When CTiW (P3m1, no. 156) (-2% equibiaxial strain in (10$\bar{1}$0)) is calculated with TPSS, the D(E) averaged from about 0.2 eV below to about 0.2 eV above E$_F$ is 0.344 states/eV per atom and the Fermi velocity averaged over the Fermi surface is 2.367 10⁵ m/s.
We ran HSE06@PBE on a 2D form of Cl$_3$Y (in-plane ε$_{xx}$ = ε$_{yy}$ = -0.75%) and found that its calculated band gap is 6.70 eV.